DFT results

When Aurivillius-phase CaBi2Ta2O9 (space group Cmc2_1, #36) is calculated with r²SCAN (remark: without LO-TO splitting), the top zone-centre optical mode is 902 cm-1.